Ca(OH)2 in P-3m1 by PBE+D3 (remark: the highest polar mode's) -> zone-center TO phonon frequency 3696 cm-1
Cs2SO4 in Pnma by PBE+D3 (remark: the highest polar mode's) -> zone-center TO phonon frequency 1085 cm-1
rock-salt lithium bromide in Fm-3m, no. 225 by rev-vdW-DF2 -> zone-center TO phonon frequency 168 cm-1; vs observed: zone-centre TO phonon = 170.9 cm⁻¹ (300 K)
anatase TiO2 in I41/amd by PBE+D3 (remark: the highest polar mode's) -> zone-center TO phonon frequency 415 cm-1
zinc-blende mercuric selenide in F-43m, no. 216 by vdW-DF3-opt2 -> zone-center TO phonon frequency 119 cm-1; vs observed: zone-centre TO phonon = 130 cm⁻¹ (zinc blende, 298 K, resonance Raman scattering)
Li₃NiCoMnO₆ in C2, no. 5 by RPBE (remark: the highest polar mode's) -> zone-center TO phonon frequency 551 cm-1
B1 sodium fluoride by rVV10 -> zone-center TO phonon frequency 255 cm-1; vs observed: zone-centre TO phonon = 239 cm⁻¹ (rock-salt, neutron scattering)
wittichenite (BiCu₃S₃) by r2SCANh (remark: the highest polar mode's) -> zone-center TO phonon frequency 345 cm-1